{"formula": "orthorhombic germanium selenide", "case": "Cr-for-Ge substitution (Cr_Ge)", "xc": "DD-RSH-CAM", "remark": "this charge state isn't settled", "shortest Cr–Se bond length, q = 0 [Å]": 2.58, "Cr displacement from the ideal lattice site, charge state 0 [Å]": 0.70, "shortest Cr–Se bond length, q = -2 [Å]": 2.58, "Cr displacement from the ideal lattice site, charge state -2 [Å]": 0.89}